rev-vdW-DF2 predicts that the band of the bend of CH bonded to two C and two Mo (mixed with the bend of CH bonded to two C and Mo; the 4th highest in wavenumber of 5 such; 2 modes per cell) at the reacting site after the step C5H5* → C5H4* + H* (earlier: Cp is adsorbed alone) on bare Mo(110) (1.1 nm² cell) (remark: not checked against measurements; the product may have lower forms) has an infrared band strength per cell for out-of-plane polarisation of 0.7 km/mol.
DFT (r2SCAN) gives 4H-SiC (P63mc) with Pb on 1.56% of the C sites (7.6×10²⁰ cm⁻³) (periodic array of neutral dopants, site beside 4 Si (hexagonal), at the undoped r2SCAN lattice, site symmetry 3m, no spin-orbit coupling) (remark: not checked against measurements; another form is close in energy, and other methods may prefer it; other states lie between the host-like edges) a calculated Eg between filled and empty bands (doped supercell, sampled k-points) of 1.265 eV.
optB86b-vdW predicts that a WSe₂ multilayer of 6 layers in the AbA BcB AbA CaC AbA BcB stacking order (stacking listed bottom to top, anions in uppercase) (remark: not checked against measurements) has an energy of the valence band top measured from the vacuum level above of -5.086 eV and an energy of the conduction band bottom with the top-side vacuum level set to zero of -4.033 eV.
detailed balance with unit sticking on r2SCAN+rVV10//rev-vdW-DF2 predicts that AlF₂I at Al-terminated ZrAl₃(110) (D0₂₃ phase) (remark: the same calculation in rev-vdW-DF2 missed its lab check on binding energies) has a log10 k_des(200 °C) in s⁻¹ of -9.9, a log10 k_des(300 °C) in s⁻¹ of -5.1 and a log10 k_des(400 °C) in s⁻¹ of -1.8.